Computed values

Task: estimate the DD-RSH-CAM result for the Pt_i defect in fluorite CaF2 (remark: a lower state may be missing; a further charge may be stable; this method missed its lab check).
Answer: lowest stable charge -2 e

Task: estimate the DD-RSH-CAM result for Mg on Ba's site in rhombohedral BaTiO3 (R3m) (remark: a further charge may be stable).
Answer: lowest stable charge 0.00 e

Task: estimate the DD-RSH-CAM result for Ru on Mg's site in Mg3CdTe4 (P-43m) (an ordered alloy).
Answer: lowest stable charge -1 e

Task: estimate the r²SCAN with HSE06 band edges result for the Sc_Y defect in YAG (Y3Al5O12) (remark: the carriers may be the host's own; a charge may not be stable).
Answer: lowest stable charge -1 e

Q: What does r²SCAN with HSE06 band edges give for Bi on Si's site in HfSiO4 (I41/amd) (remark: a further charge may be stable; the carriers may be the host's own; a charge may not be stable; this method missed its lab check)?
A: The lowest stable charge is -5 e.

Q: What does HSE give for the Cu_Mg defect in ordered Mg0.5Zn0.5Se (No. 115) (alloy with ordered site occupancies) (remark: this method missed its lab check)?
A: The lowest stable charge is -1 e.

Task: estimate the r²SCAN with HSE06 band edges result for the Pt_In defect in ordered In0.125Al0.875N (No. 8) (alloy with ordered site occupancies).
Answer: lowest stable charge -3 e

Q: What does HSE give for Pt on Pb's site in Pb2ZrTiO6 (R3m) (on the 3a site with 9 O neighbours at a mean 2.77 Å) (remark: a further charge may be stable)?
A: The lowest stable charge is 0.00 e.

Task: estimate the HSE result for the Ga_Zr defect in monoclinic ZrO2 (No. 14) (remark: a charge may not be stable; not checked against measurements).
Answer: lowest stable charge -3 e

Q: What does HSE give for the W_i defect in ordered Ga0.5Al0.5Sb (No. 115) (alloy with ordered site occupancies) (remark: a lower state may be missing; this method missed its lab check)?
A: The lowest stable charge is 0.00 e.

Task: estimate the DD-RSH-CAM result for Rh on Pb's site in tetragonal PbTiO3 (P4mm).
Answer: lowest stable charge -1 e

Task: estimate the HSE result for the Si_i defect in zinc-blende BN (remark: a lower state may be missing; the guest may have taken a host atom's site; this method missed its lab check).
Answer: lowest stable charge -1 e

Q: What does DD-RSH-CAM give for the Al_i defect in Te-I (remark: a lower state may be missing; a charge may not be stable; a further charge may be stable; this method missed its lab check)?
A: The lowest stable charge is -1 e.

Q: What does r²SCAN with HSE06 band edges give for vanadium (V, which isn't a vacancy) on Ta's site in ferroelectric LiTaO3 (R3c) (remark: this method missed its lab check)?
A: The lowest stable charge is -3 e.

Q: What does r²SCAN with HSE06 band edges give for the Ti_i defect in ordered Hf0.5Zr0.5O2 (No. 2) (alloy with ordered site occupancies) (remark: a lower state may be missing; a charge may not be stable; the carriers may be the host's own)?
A: The lowest stable charge is -2 e.

Q: What does r²SCAN with HSE06 band edges give for the Ag_i defect in B20 RuSi (remark: a lower state may be missing; a further charge may be stable; this method missed its lab check)?
A: The lowest stable charge is -1 e.

Q: What does r²SCAN with HSE06 band edges give for the Pt_i defect in Ga1 In1 O4 Zn1 (No. 160) (remark: a further charge may be stable; a lower state may be missing)?
A: The lowest stable charge is 0.00 e.

Q: What does r²SCAN with HSE06 band edges give for the Mg_i defect in ordered In0.25Al0.75P (No. 215) (alloy with ordered site occupancies) (remark: a lower state may be missing; a further charge may be stable; the guest may have taken a host atom's site)?
A: The lowest stable charge is 0.00 e.

Task: estimate the DD-RSH-CAM result for the Ag_i defect in MgAl2O4 spinel (remark: a lower state may be missing; a further charge may be stable; this method missed its lab check).
Answer: lowest stable charge -1 e

Task: estimate the HSE result for the Be_Mo defect in 3R-MoS2 (No. 160) (remark: a charge may not be stable; a lower state may be missing; a further charge may be stable).
Answer: lowest stable charge -2 e

Q: What does r²SCAN with HSE06 band edges give for W on Al's site in rhombohedral LaAlO3 (R-3c) (remark: a charge may not be stable)?
A: The lowest stable charge is -1 e.

Q: What does HSE give for the Zn_C defect in C1 N4 Si2 (No. 41)?
A: The lowest stable charge is -2 e.

Q: What does r²SCAN with HSE06 band edges give for the Au_Mg defect in sellaite (MgF2) (remark: a further charge may be stable; this method missed its lab check)?
A: The lowest stable charge is -3 e.

Task: estimate the DD-RSH-CAM result for interstitial Cl in orthorhombic Sb2Se3 (Pnma) (remark: a lower state may be missing; a further charge may be stable; this method missed its lab check).
Answer: lowest stable charge -1 e

Task: estimate the r²SCAN with HSE06 band edges result for Er on Pb's site in PbZrO3 (Pbam) (on the 4h site with 8 O neighbours at a mean 2.73 Å) (remark: this method missed its lab check).
Answer: lowest stable charge -1 e

Task: estimate the r²SCAN with HSE06 band edges result for Re on Al's site in Al8SbAs7 (F-43m) (an ordered alloy, on the 16e site with 3 As + 1 Sb neighbours at a mean 2.49 Å).
Answer: lowest stable charge 0.00 e

Task: estimate the HSE result for the Be_Ga defect in α-Ga2O3 (remark: a further charge may be stable; not checked against measurements).
Answer: lowest stable charge -1 e

Q: What does r²SCAN with HSE06 band edges give for the K_Li defect in rhombohedral LiNbO3 (No. 161) (remark: a further charge may be stable)?
A: The lowest stable charge is 0.00 e.

Task: estimate the r²SCAN with HSE06 band edges result for the C_S defect in ordered ZnSe0.25S0.75 (No. 215) (alloy with ordered site occupancies).
Answer: lowest stable charge -2 e

Q: What does HSE give for the Ir_Hf defect in monoclinic HfO2?
A: The lowest stable charge is -5 e.

Q: What does r²SCAN with HSE06 band edges give for the Au_Al defect in ordered Ga0.125Al0.875N (No. 8) (chemically ordered alloy, 2a site, 4 N neighbors, mean bond length 1.90 Å)?
A: The lowest stable charge is -2 e.

Task: estimate the r²SCAN with HSE06 band edges result for interstitial Cu in luzonite Ga3AlAs4 (P-43m) (an ordered alloy) (remark: a lower state may be missing; the guest may have taken a host atom's site).
Answer: lowest stable charge -1 e